Simulation summary

GGA-PBEsol predicts that a (001) slab of Ti2NbN3 [Immm] (9.1 Å slab) has a density of states within about 0.2 eV of the Fermi level of 0.430 states/eV per atom.
GGA-PBE predicts that a (11-20) slab of ordered Hf0.5Ti0.5Sb0.5P0.5 [P63mc] (3.7 Å slab) has a density of states within about 0.2 eV of the Fermi level of 0.683 states/eV per atom.